Relaxed structures from a DFT study of an As vacancy near the interface of Al2O3 on Ga-terminated GaAs(001)

They can include metastable forms and reference structures, such as a clean host or a free molecule. Learned potentials proposed many of the starting structures, and made any amorphous part.

A periodic cell (Al56As47Ga56H2O95, charge +1), relaxed in r2SCAN:
256
Lattice="11.3358 0 0 0 11.3358 0 -0.0466 0.1965 31.2178" pbc="T T T"
Ga 8.667 8.714 0.167
Ga 2.57 8.839 0.241
Ga 8.159 2.757 0.263
O 1.723 4.103 0.262
Ga 5.792 5.526 0.321
Ga 0.13 11.274 0.314
Ga 5.266 0.493 0.5
Ga 2.862 2.925 0.989
As 9.808 4.313 1.394
As 1.254 7.177 1.487
As 7.058 7.291 1.491
As 4.095 10.08 1.717
As 9.891 10.086 1.745
As 1.332 1.357 1.92
As 6.958 1.494 1.892
As 4.363 4.474 1.956
Ga 8.455 5.773 2.92
Ga 11.222 2.996 2.991
Ga 2.696 5.878 3.044
Ga 5.608 8.635 3.007
Ga 11.295 8.569 3.06
Ga 8.449 0.077 3.201
Ga 2.778 0.043 3.305
Ga 5.699 3.016 3.34
As 9.847 1.598 4.518
As 1.327 4.383 4.455
As 9.843 7.163 4.454
As 4.161 7.267 4.48
As 6.997 9.993 4.538
As 4.203 1.546 4.616
As 7.126 4.49 4.591
As 1.317 9.963 4.606
Ga 11.255 0.143 5.932
Ga 2.745 2.992 5.933
Ga 11.274 5.793 5.899
Ga 5.594 5.873 5.929
Ga 8.444 8.579 5.915
Ga 5.621 0.113 5.985
Ga 8.466 2.992 5.969
Ga 2.789 8.623 5.993
As 4.192 4.41 7.332
As 9.839 10.039 7.341
As 1.365 1.537 7.364
As 7.042 1.557 7.367
As 9.872 4.4 7.37
As 1.347 7.201 7.363
As 6.991 7.284 7.412
As 4.196 10.055 7.41
Ga 5.567 2.941 8.746
Ga 11.293 2.976 8.741
Ga 8.439 5.833 8.744
Ga 2.787 0.128 8.821
Ga 8.409 0.091 8.77
Ga 2.795 5.822 8.76
Ga 11.276 8.647 8.769
Ga 5.626 8.746 8.902
As 1.344 4.409 10.131
As 9.905 1.465 10.161
As 4.205 1.555 10.235
As 6.969 4.411 10.157
As 4.192 7.241 10.214
As 9.815 7.259 10.184
As 1.362 10.035 10.238
As 6.989 10.253 10.373
Ga 8.686 3.179 11.281
Ga 2.72 2.986 11.518
Ga 11.309 5.858 11.527
Ga 5.58 5.825 11.642
Ga 8.37 8.658 11.605
Ga -0.009 0.133 11.684
Ga 2.815 8.651 11.68
Ga 5.679 0.513 11.984
As 4.158 4.313 12.931
As 9.948 4.359 12.932
As 1.433 1.541 13.047
As 1.38 7.138 13.046
As 9.898 9.954 13.034
As 6.992 7.252 13.055
As 4.311 10.083 13.056
Ga 5.526 2.59 14.033
Ga 8.436 5.702 14.25
Ga 11.312 2.943 14.411
Ga 2.89 0.113 14.461
Ga 2.803 5.655 14.453
Ga -0.019 8.53 14.518
Ga 5.529 8.579 14.586
Ga 8.703 10.997 14.819
As 6.907 4.234 15.371
As 9.889 1.501 15.829
As 9.824 6.971 15.811
As 1.576 9.921 15.779
As 4.151 1.632 15.915
As 1.358 4.286 15.948
As 4.004 7.152 15.899
As 7.046 9.867 16.167
Ga 8.172 2.898 16.867
Ga 0.259 0.16 16.983
Ga 5.609 5.69 16.958
Ga 5.792 0.403 17.217
Ga 0.169 5.95 17.323
Ga 8.21 7.889 17.368
Ga 2.39 2.701 17.6
Ga 2.635 8.565 17.715
O 6.988 1.762 17.868
O 6.659 7.02 17.911
O 0.889 7.658 17.895
H 5.075 4.619 17.968
O 1.316 1.205 18.185
O 8.685 3.701 18.419
O 11.173 10.38 18.426
O 4.331 8.378 18.609
O 4.771 11.235 18.678
Al 11.092 8.673 18.819
O 11.25 5.058 18.913
O 9.422 7.954 18.867
O 2.833 3.867 18.983
O 2.333 9.947 19.213
Al 7.53 2.405 19.489
Al 5.802 7.561 19.501
Al 1.125 11.257 19.571
Al 10.018 3.853 19.655
Al 4.057 9.726 19.78
Al 5.196 0.78 20.108
O 6.383 3.752 20.069
Al 4.376 4.028 20.083
Al 1.373 4.734 20.131
O 4.886 6.014 20.17
O 6.91 0.744 20.3
O 9.136 2.279 20.262
O 0.339 3.147 20.335
O 1.869 6.586 20.274
O 7.321 6.88 20.38
O 6.069 9.289 20.386
Al 8.859 7.66 20.593
O -0.025 8.583 20.591
O 4.34 2.218 20.697
O 9.043 4.886 20.846
Al 7.234 5.166 20.798
O 10.893 11.262 20.765
O 1.853 0.858 21.003
Al 3.456 6.669 21.031
O 3.852 8.414 21.14
O 8.727 9.346 21.104
Al 7.32 10.481 21.185
O 4.28 10.996 21.176
Al 9.732 1.113 21.338
O 3.061 4.635 21.266
Al 0.565 7.057 21.413
O 0.302 5.273 21.647
Al 10.392 9.788 21.594
Al 0.894 2.191 21.664
Al 3.382 1.165 21.831
O 9.873 7.111 22.047
O 8.557 0.231 22.208
Al 5.01 9.251 22.252
Al 9.985 5.238 22.392
O 6.749 5.188 22.511
O 10.757 1.836 22.607
O 2.163 2.72 22.814
O 6.461 10.307 22.823
O 3.537 6.536 22.902
Al 2.969 4.463 23.029
O 1.04 7.662 23.021
O 6.035 7.852 23.025
O 6.664 2.09 23.255
O 9.01 3.836 23.302
Al 5.383 6.167 23.323
O 10.745 9.676 23.324
O 3.984 0.823 23.462
Al 7.219 3.777 23.503
O 4.622 4.358 23.609
O 3.711 9.382 23.596
Al 7.654 0.332 23.747
Al 10.637 7.599 23.837
Al 2.636 7.896 23.8
Al 9.836 2.442 23.998
O 10.628 5.803 24.025
Al 7.134 8.841 24.084
O 1.483 0.675 24.28
Al 5.33 1.597 24.277
Al 0.372 10.655 24.476
Al 3.072 10.873 24.465
Al 1.532 2.556 24.617
O 2.024 4.425 24.558
O 8.242 10.173 24.552
O 8.767 7.794 24.681
O 8.753 1.38 24.834
O 11.15 3.071 24.958
O 1.753 9.673 25.021
O 5.283 6.271 25.075
O 6.418 0.479 25.209
O 6.805 4.199 25.15
Al 4.993 4.438 25.403
Al 10.86 4.789 25.406
O 4.67 2.631 25.513
O 2.316 7.167 25.474
Al 9.47 9.374 25.507
O 11.009 8.157 25.577
O 6.102 8.945 25.616
O 10.597 10.77 25.827
O 3.979 11.378 25.945
Al 2.237 5.444 26.02
Al 1.326 8.449 26.242
O 9.38 5.123 26.334
Al 5.838 7.324 26.338
Al 7.786 1.145 26.419
O 2.022 2.295 26.379
Al 5.643 10.511 26.38
Al 8.951 7.087 26.507
Al 3.697 1.717 26.608
O 3.748 4.848 26.65
Al 7.592 4.561 26.707
O 0.618 5.221 26.742
O 7.325 6.494 26.813
O 7.92 2.777 27.038
O 8.86 8.902 27.098
O 4.598 7.224 27.583
Al 10.534 11.085 27.556
O 6.675 11.488 27.617
O 9.07 0.683 27.808
Al 0.859 2.297 27.781
O 6.046 4.518 27.803
O 2.083 9.008 27.763
O 4.828 9.828 27.861
O 0.697 0.551 28.025
O 10.671 3.159 27.995
O 9.934 6.91 28.003
Al 10.393 5.168 28.107
O 4.347 1.674 28.223
Al 4.504 5.528 28.261
Al 9.01 2.651 28.432
Al 3.74 8.528 28.401
O 11.002 9.694 28.51
O 8.628 4.509 28.757
Al 9.649 8.544 28.766
Al 4.828 11.309 28.781
Al 1.419 10.351 28.92
O 1.854 2.837 29.131
O 3.037 5.375 29.13
Al 7.688 11.458 29.223
Al 6.951 4.865 29.29
O 3.02 11.29 29.304
Al 3.135 1.72 29.541
O 0.096 5.35 29.589
O 5.689 6.048 29.726
O 8.421 9.846 29.717
Al 1.709 4.577 29.8
O 8.281 1.852 29.886
O 3.511 8.48 30.083
O 6.006 11.457 30.097
H 10.775 0.982 30.401
O 9.782 7.733 30.478
O 1.164 10.152 30.71
O 6.9 4.24 30.931
O 3.937 1.987 31.065
Ga 10.857 6.27 31.142

A periodic cell (Al56As47Ga56H2O95, charge +1), relaxed in r2SCAN:
256
Lattice="11.3358 0 0 0 11.3358 0 -0.0466 0.1965 31.2178" pbc="T T T"
Ga 8.668 8.688 0.164
Ga 2.577 8.808 0.237
Ga 8.165 2.729 0.268
O 1.732 4.075 0.265
Ga 5.796 5.491 0.33
Ga 0.134 11.239 0.32
Ga 5.271 0.458 0.496
Ga 2.865 2.89 0.99
As 9.823 4.275 1.39
As 1.266 7.135 1.482
As 7.071 7.25 1.493
As 4.11 10.037 1.712
As 9.901 10.039 1.748
As 1.343 1.315 1.921
As 6.971 1.439 1.888
As 4.374 4.426 1.964
Ga 8.466 5.721 2.916
Ga 11.228 2.946 2.994
Ga 2.697 5.822 3.043
Ga 5.616 8.584 3.006
Ga 11.299 8.511 3.056
Ga 8.455 11.353 3.205
Ga 5.706 2.949 3.335
Ga 2.79 11.327 3.299
As 9.856 1.537 4.514
As 1.336 4.323 4.464
As 9.856 7.097 4.456
As 4.172 7.203 4.471
As 7.011 9.921 4.548
As 4.209 1.485 4.621
As 7.142 4.415 4.574
As 1.33 9.901 4.587
Ga 11.266 0.069 5.911
Ga 2.746 2.92 5.949
Ga 11.272 5.719 5.911
Ga 5.598 5.779 5.899
Ga 8.45 8.488 5.93
Ga 5.64 0.053 5.977
Ga 8.485 2.932 5.971
Ga 2.788 8.549 5.973
As 4.207 4.341 7.337
As 9.862 9.964 7.322
As 1.333 1.477 7.367
As 7.051 1.505 7.362
As 9.884 4.32 7.395
As 1.359 7.126 7.358
As 7.026 7.102 7.401
As 4.208 9.977 7.374
Ga 8.499 0.091 8.729
Ga 5.646 2.946 8.766
Ga 11.254 2.888 8.806
Ga 8.428 5.646 8.849
Ga 2.794 5.739 8.762
Ga 5.609 8.55 8.773
Ga 11.282 8.562 8.759
Ga 2.765 11.38 8.755
As 4.179 1.532 10.15
As 7.102 9.987 10.136
As 9.851 1.449 10.242
As 1.37 4.316 10.151
As 4.204 7.149 10.21
As 9.84 7.152 10.175
As 1.385 9.961 10.203
As 7.064 4.179 10.347
Ga 5.447 11.213 11.347
Ga 11.272 5.719 11.54
Ga 2.711 2.884 11.582
Ga 5.663 5.758 11.601
Ga 8.465 8.58 11.616
Ga 11.313 11.384 11.606
Ga 2.778 8.548 11.656
Ga 8.33 2.526 11.909
As 9.855 4.248 12.904
As 4.112 4.372 12.909
As 1.336 1.532 13.048
As 1.291 7.129 13.038
As 6.987 7.258 13.033
As 9.875 10 13.022
As 4.246 10.04 13.056
Ga 8.405 0.258 14.192
Ga 8.504 5.764 14.195
Ga 2.85 0.191 14.407
Ga 11.277 3.034 14.456
Ga 2.763 5.753 14.456
Ga 11.284 8.616 14.506
Ga 5.596 8.649 14.594
Ga 5.216 3.23 14.659
As 7.024 4.467 15.579
As 9.863 1.514 15.753
As 9.83 7.047 15.805
As 1.581 9.983 15.766
As 4.015 7.25 15.867
As 7.154 10.089 15.932
As 4.081 1.62 16.022
As 1.366 4.351 15.962
Ga 8.236 2.888 16.889
Ga 0.206 0.203 16.953
Ga 5.626 5.896 17.032
Ga 5.851 0.397 17.215
Ga 0.159 6.007 17.329
Ga 8.221 8.08 17.308
Ga 2.333 2.755 17.629
Ga 2.638 8.617 17.701
O 6.993 1.802 17.873
O 6.67 7.246 17.917
O 0.899 7.71 17.893
H 5.053 4.819 18.009
O 1.26 1.261 18.174
O 8.71 3.717 18.437
O 11.161 10.43 18.409
O 4.303 8.411 18.636
O 4.802 11.246 18.668
O 9.421 8.038 18.837
Al 11.097 8.727 18.808
O 11.252 5.109 18.921
O 2.834 3.912 18.995
O 2.317 10.008 19.203
Al 7.537 2.446 19.499
Al 5.82 7.645 19.537
Al 1.104 11.313 19.554
Al 10.028 3.891 19.671
Al 4.023 9.767 19.79
Al 5.202 0.808 20.097
O 6.382 3.797 20.065
Al 4.384 4.062 20.096
Al 1.381 4.779 20.134
O 4.914 6.078 20.208
O 6.915 0.777 20.306
O 9.133 2.32 20.292
O 0.345 3.187 20.332
O 1.877 6.624 20.279
O 7.343 6.918 20.372
O 6.072 9.325 20.417
Al 8.88 7.703 20.567
O -0.026 8.617 20.581
O 4.347 2.251 20.687
Al 7.234 5.212 20.802
O 10.892 11.295 20.76
O 9.045 4.923 20.852
O 1.853 0.906 20.987
Al 3.463 6.716 21.039
O 8.732 9.38 21.102
O 3.836 8.466 21.156
Al 7.328 10.518 21.197
O 4.274 11.038 21.167
Al 9.736 1.143 21.347
O 3.074 4.673 21.271
Al 0.566 7.092 21.411
Al 10.396 9.82 21.592
Al 0.898 2.23 21.662
O 0.31 5.305 21.651
Al 3.382 1.204 21.824
O 9.887 7.146 22.037
O 8.566 0.255 22.217
Al 5.019 9.285 22.257
Al 9.989 5.27 22.392
O 6.759 5.218 22.517
O 10.768 1.863 22.609
O 2.171 2.748 22.811
O 6.466 10.342 22.832
O 3.543 6.569 22.909
Al 2.976 4.496 23.032
O 1.048 7.695 23.019
O 6.04 7.881 23.024
O 6.672 2.116 23.255
O 9.02 3.861 23.305
Al 5.388 6.195 23.323
O 10.751 9.704 23.321
O 3.987 0.854 23.456
Al 7.229 3.802 23.504
O 4.629 4.384 23.609
O 3.724 9.413 23.604
Al 7.66 0.353 23.753
Al 10.646 7.628 23.831
Al 2.642 7.929 23.803
Al 9.842 2.466 24.001
O 10.633 5.831 24.024
Al 7.144 8.857 24.087
O 1.489 0.696 24.278
Al 5.337 1.621 24.274
Al 0.378 10.676 24.476
Al 3.078 10.901 24.462
Al 1.542 2.578 24.616
O 2.03 4.447 24.559
O 8.247 10.193 24.559
O 8.772 7.813 24.678
O 8.763 1.399 24.836
O 11.161 3.092 24.956
O 1.759 9.692 25.018
O 5.295 6.292 25.076
O 6.423 0.501 25.209
O 6.813 4.215 25.152
Al 5.002 4.459 25.402
Al 10.87 4.811 25.4
O 4.676 2.653 25.513
O 2.323 7.187 25.474
Al 9.475 9.389 25.511
O 11.015 8.176 25.574
O 6.113 8.957 25.618
O 10.605 10.783 25.83
O 3.987 11.398 25.941
Al 2.246 5.465 26.023
Al 1.33 8.466 26.239
O 9.39 5.13 26.332
Al 5.852 7.337 26.343
Al 7.793 1.154 26.42
O 2.03 2.309 26.378
Al 5.648 10.524 26.372
Al 8.962 7.096 26.505
Al 3.707 1.735 26.608
O 3.757 4.866 26.65
Al 7.602 4.57 26.709
O 0.626 5.237 26.741
O 7.337 6.504 26.815
O 7.928 2.784 27.042
O 8.869 8.908 27.1
O 4.615 7.229 27.59
Al 10.543 11.09 27.56
O 6.681 11.492 27.614
O 9.077 0.684 27.807
Al 0.868 2.299 27.78
O 6.056 4.524 27.803
O 2.09 9.013 27.761
O 4.831 9.834 27.849
O 0.707 0.553 28.027
O 10.68 3.161 27.993
O 9.949 6.914 27.998
Al 10.407 5.172 28.103
O 4.355 1.678 28.224
Al 4.516 5.532 28.267
Al 9.019 2.654 28.433
Al 3.749 8.533 28.395
O 11.01 9.697 28.512
O 8.639 4.511 28.761
Al 9.659 8.544 28.767
Al 4.837 11.311 28.773
Al 1.429 10.349 28.921
O 1.864 2.831 29.132
O 3.05 5.366 29.137
Al 7.698 11.45 29.219
Al 6.96 4.853 29.296
O 3.029 11.285 29.3
Al 3.142 1.713 29.541
O 0.109 5.341 29.588
O 5.697 6.033 29.739
O 8.428 9.835 29.719
Al 1.721 4.567 29.806
O 8.291 1.842 29.883
O 3.521 8.468 30.076
O 6.015 11.444 30.09
H 10.772 0.946 30.41
O 9.789 7.717 30.475
O 1.177 10.129 30.709
O 6.905 4.21 30.932
O 3.946 1.96 31.068
Ga 10.861 6.251 31.14

A periodic cell (Al56As47Ga56H2O95, charge +1), relaxed in r2SCAN:
256
Lattice="11.3358 0 0 0 11.3358 0 -0.0466 0.1965 31.2178" pbc="T T T"
Ga 8.652 8.702 0.162
Ga 2.563 8.824 0.24
Ga 8.147 2.746 0.268
O 1.718 4.095 0.261
Ga 5.778 5.508 0.324
Ga 0.117 11.256 0.315
Ga 5.254 0.476 0.497
Ga 2.847 2.908 0.988
As 9.797 4.298 1.392
As 1.241 7.159 1.484
As 7.045 7.273 1.488
As 4.085 10.063 1.715
As 9.876 10.065 1.744
As 1.317 1.339 1.918
As 6.942 1.47 1.891
As 4.349 4.452 1.959
Ga 8.437 5.75 2.917
Ga 11.201 2.971 2.992
Ga 2.671 5.846 3.041
Ga 5.59 8.61 3.004
Ga 11.271 8.539 3.056
Ga 8.429 0.048 3.2
Ga 5.671 2.978 3.341
Ga 2.761 11.354 3.3
As 9.826 1.568 4.513
As 1.3 4.355 4.461
As 9.821 7.133 4.459
As 4.14 7.234 4.468
As 6.975 9.964 4.54
As 4.164 1.522 4.629
As 7.111 4.445 4.576
As 1.297 9.933 4.591
Ga 11.232 0.104 5.917
Ga 5.562 5.811 5.895
Ga 11.238 5.752 5.91
Ga 8.415 8.543 5.921
Ga 5.6 0.091 5.977
Ga 2.687 2.952 5.96
Ga 8.454 2.963 5.972
Ga 2.756 8.579 5.973
As 4.157 4.375 7.325
As 9.826 10.009 7.334
As 1.263 1.518 7.395
As 7.023 1.532 7.362
As 9.851 4.354 7.396
As 1.318 7.164 7.359
As 6.983 7.168 7.376
As 4.16 10.022 7.375
Ga 5.6 2.975 8.738
Ga 2.709 0.081 8.762
Ga 8.469 0.134 8.756
Ga 8.405 5.736 8.797
Ga 2.745 5.767 8.758
Ga 5.567 8.601 8.769
Ga 11.249 8.607 8.766
Ga 11.162 2.909 8.862
As 4.146 1.556 10.135
As 1.333 4.335 10.153
As 6.98 4.335 10.239
As 4.133 7.22 10.186
As 9.818 7.189 10.181
As 1.308 10.026 10.232
As 7.075 10.018 10.151
As 9.69 1.532 10.349
Ga 5.409 11.246 11.349
Ga 11.243 5.736 11.545
Ga 11.251 0.151 11.643
Ga 2.724 2.943 11.578
Ga 5.562 5.816 11.567
Ga 8.405 8.573 11.626
Ga 2.726 8.59 11.658
Ga 8.036 2.783 11.905
As 9.827 4.25 12.895
As 4.188 4.329 12.92
As 1.389 1.527 13.047
As 1.333 7.078 13.043
As 6.988 7.21 13.04
As 9.903 9.944 13.028
As 4.254 10.019 13.054
Ga 5.812 2.88 14.041
Ga 8.542 5.757 14.251
Ga 2.943 0.208 14.433
Ga 11.28 2.986 14.393
Ga 2.825 5.661 14.452
Ga 0.035 8.571 14.514
Ga 5.577 8.558 14.573
Ga 8.723 11.02 14.803
As 7.017 4.417 15.506
As 9.916 1.507 15.83
As 4.297 1.728 15.796
As 9.878 7.045 15.821
As 1.653 9.975 15.758
As 1.363 4.302 15.936
As 4.015 7.18 15.89
As 7.058 9.898 16.147
Ga 8.224 2.917 16.882
Ga 0.307 0.189 16.969
Ga 5.625 5.775 17.009
Ga 5.818 0.45 17.193
Ga 0.201 5.982 17.328
Ga 8.24 7.944 17.368
Ga 2.417 2.748 17.585
Ga 2.665 8.603 17.709
O 7.021 1.794 17.87
O 6.685 7.097 17.937
O 0.926 7.694 17.895
H 5.072 4.694 17.994
O 1.372 1.236 18.168
O 8.73 3.72 18.434
O 11.215 10.414 18.415
O 4.353 8.409 18.608
O 4.795 11.281 18.654
Al 11.125 8.708 18.817
O 11.281 5.092 18.92
O 9.452 7.994 18.868
O 2.866 3.897 18.977
O 2.362 9.98 19.211
Al 7.562 2.436 19.495
Al 5.831 7.607 19.524
Al 1.158 11.29 19.562
Al 10.051 3.881 19.668
Al 4.083 9.759 19.775
Al 5.223 0.814 20.091
O 6.412 3.784 20.068
Al 4.405 4.06 20.081
Al 1.402 4.761 20.136
O 4.916 6.048 20.186
O 6.936 0.773 20.299
O 9.16 2.311 20.283
O 0.368 3.172 20.335
O 1.893 6.614 20.279
O 7.349 6.911 20.396
O 6.096 9.324 20.381
Al 8.889 7.691 20.593
O 0.003 8.612 20.59
O 4.368 2.25 20.693
Al 7.259 5.196 20.805
O 10.916 11.289 20.76
O 9.068 4.916 20.852
O 1.879 0.886 20.998
Al 3.479 6.702 21.034
O 3.882 8.445 21.136
O 8.752 9.375 21.104
Al 7.343 10.51 21.185
O 4.307 11.029 21.161
Al 9.755 1.134 21.344
O 3.081 4.658 21.264
Al 0.585 7.081 21.414
Al 10.418 9.814 21.592
Al 0.916 2.212 21.665
O 0.326 5.295 21.652
Al 3.41 1.192 21.822
O 9.903 7.138 22.046
O 8.578 0.254 22.213
Al 5.031 9.277 22.258
Al 10.008 5.26 22.396
O 6.769 5.209 22.517
O 10.782 1.856 22.611
O 2.183 2.741 22.814
O 6.48 10.332 22.821
O 3.554 6.563 22.902
Al 2.983 4.484 23.027
O 1.06 7.685 23.022
O 6.051 7.874 23.026
O 6.68 2.11 23.257
O 9.029 3.855 23.306
Al 5.398 6.188 23.323
O 10.764 9.699 23.322
O 4.001 0.842 23.456
Al 7.238 3.796 23.506
O 4.636 4.38 23.608
O 3.728 9.406 23.594
Al 7.669 0.349 23.749
Al 10.658 7.622 23.834
Al 2.653 7.919 23.804
Al 9.851 2.458 24
O 10.643 5.825 24.028
Al 7.153 8.853 24.089
O 1.499 0.693 24.28
Al 5.346 1.616 24.277
Al 0.387 10.674 24.479
Al 3.086 10.896 24.461
Al 1.547 2.576 24.616
O 2.036 4.444 24.556
O 8.257 10.189 24.554
O 8.777 7.808 24.681
O 8.768 1.396 24.836
O 11.165 3.087 24.959
O 1.77 9.689 25.019
O 5.296 6.29 25.076
O 6.431 0.494 25.209
O 6.817 4.215 25.152
Al 5.005 4.456 25.402
Al 10.869 4.805 25.406
O 4.68 2.649 25.512
O 2.329 7.183 25.475
Al 9.484 9.388 25.509
O 11.023 8.177 25.574
O 6.116 8.958 25.618
O 10.611 10.784 25.83
O 3.992 11.396 25.941
Al 2.246 5.46 26.02
Al 1.337 8.465 26.239
O 9.388 5.132 26.333
Al 5.848 7.338 26.343
Al 7.796 1.155 26.42
O 2.032 2.309 26.379
Al 5.651 10.524 26.377
Al 8.958 7.098 26.505
Al 3.708 1.734 26.607
O 3.756 4.863 26.648
Al 7.6 4.572 26.711
O 0.627 5.234 26.741
O 7.334 6.506 26.817
O 7.925 2.786 27.041
O 8.869 8.913 27.097
O 4.607 7.234 27.586
Al 10.54 11.095 27.559
O 6.679 11.497 27.617
O 9.075 0.69 27.808
Al 0.864 2.305 27.777
O 6.051 4.528 27.8
O 2.087 9.018 27.763
O 4.83 9.836 27.855
O 0.703 0.56 28.026
O 10.674 3.166 27.994
O 9.944 6.919 27.998
Al 10.399 5.176 28.104
O 4.35 1.682 28.224
Al 4.508 5.537 28.262
Al 9.013 2.658 28.435
Al 3.745 8.537 28.4
O 11.005 9.703 28.514
O 8.629 4.517 28.758
Al 9.653 8.551 28.766
Al 4.829 11.315 28.777
Al 1.422 10.356 28.922
O 1.857 2.842 29.129
O 3.038 5.379 29.129
Al 7.688 11.46 29.222
Al 6.951 4.864 29.293
O 3.022 11.292 29.301
Al 3.134 1.722 29.539
O 0.097 5.352 29.588
O 5.686 6.045 29.731
O 8.418 9.844 29.715
Al 1.711 4.58 29.801
O 8.279 1.852 29.885
O 3.511 8.479 30.081
O 6.004 11.454 30.095
H 10.76 0.959 30.4
O 9.774 7.727 30.475
O 1.165 10.146 30.71
O 6.889 4.226 30.929
O 3.93 1.976 31.067
Ga 10.847 6.262 31.141
